Simulation summary

Task: estimate the r²SCAN+rVV10 result for the etch step (*Ge)2GeBr2 + HCl(g) → (*Ge)GeBr2Cl + *GeH (HCl breaking the Ge-Ge back bond; once the site has reacted with 1 Br2) on (2×1)-reconstructed Ge(100) surface with each dimer atom capped by a single Br (A_cell = 1.28 nm²) (remark: includes the strain of a crowded layer; its k-points omit Γ, so the gap may be too wide; one ligand starts as a bridge to another atom).
Answer: highest occupied level of the slab (before the step, relative to vacuum) -5.96 eV and lowest unoccupied level of the slab (before the step, relative to vacuum) -4.90 eV

Task: estimate the r²SCAN+rVV10 result for the reaction N-H* + SiHMe(OEt)2 → N-SiHMe(OEt)* + EtOH (first ligand exchange) on β-Si3N4(0001) with 6.0 NH2 and 6.0 NH per nm² (1.50 nm² cell).
Answer: highest occupied level of the slab (before the step, relative to vacuum) -4.24 eV, lowest unoccupied level of the slab (before the step, relative to vacuum) -0.54 eV and change in the cell's outward dipole (at the transition state, from the surface before the step) -0.30 e Å